Simulation summary

compound  symmetry  system  method  remark  result
Co2Pt2Ni3  R3m  Ag substituting for Ni (site 2 of 3), 8.33% Ag  PBEsol  -  density of states within about 0.4 eV of the Fermi energy 1.169 states/eV per atom; near-E<sub>F</sub> spin polarization -63.35 %; total spin magnetic moment of the cell 23.41 μB; largest single-site spin moment (m<sub>max</sub>) 1.863 μB
cubic TiV<sub>2</sub>Ru  F-43m  neutral vanadium-on-Ti antisite, calculated in a cell of 32 atoms  HSE06  -  density of states within about 0.4 eV of the Fermi energy 0.911 states/eV per atom
hexagonal NaAgF<sub>2</sub>  P6<sub>3</sub>/mmc  V<sub>Ag</sub><sup>×</sup>, calculated in a cell of 32 atoms  DD-r2SCANH  -  calculated energy gap between occupied and unoccupied states 3.197 eV; total spin magnetic moment of the cell 1 μB; largest single-site spin moment (m<sub>max</sub>) 0.653 μB
rhombohedral SrNi<sub>2</sub>Ge  R-3m  (11-20)-oriented surface, 4.1 Å thick film  HISS  doubtful: it includes the strain energy of another functional's geometry  γ<sub>surf</sub> 1.16 J/m²